DFT results

Q: What does r2SCAN give for the Zr4SiC2(0001) surface (P6_3/mmc, no. 194)?
A: The adsorption energy of whole NH3 in r2SCAN is -0.93 eV.

Q: What does r2SCAN give for the (001) surface of Hf2Ti2C3 (C2/m) (remark: on (001), O next to Hf and Ti, H to Hf)?
A: The barrier to splitting adsorbed H2O in r2SCAN is 0.03 eV.

Q: What does r2SCAN give for Co16WTi7Ge8 (Fm-3m, no. 225)?
A: The volume is 12.3 Å³ per atom.

Task: estimate the r2SCAN result for ZnK2GeS4 (I-4, no. 82).
Answer: magnetic moment 0.00 μB per atom

Task: estimate the r2SCAN result for Ga4Rh5Fe (R-3m, no. 166).
Answer: magnetic moment 0.00 μB per atom

Task: estimate the r2SCAN result for V8NH2 (C2/m, no. 12).
Answer: density 6.04 g/cm³, energy above competing phases 28 meV/atom, cohesive energy 4.64 eV/atom and states at Fermi level 0.61 per eV per atom

Q: What does r2SCAN give for Pd3Lu (Pm-3m, no. 221)?
A: The magnetic moment is 0.00 μB per atom.

Task: estimate the r2SCAN result for Ir5Y6 (Immm, no. 71).
Answer: volume 21.5 Å³ per atom